Within PBEsol, a neutral Nb vacancy ($\mathrm{V_{Nb}}$) in K$_{3}$NbSe$_{2}$Te$_{2}$ (space group Fmm2, No. 42) (32-atom cell) is found to have a total spin moment per cell of 1 μB and a highest spin magnetic moment among all atomic sites of 0.195 μB.
Within N12-SX, a 2D sheet of NiPtS$_{4}$ (space group P2/m, No. 10) (2 layers) is found to have a theoretical min. direct gap of 1.157 eV.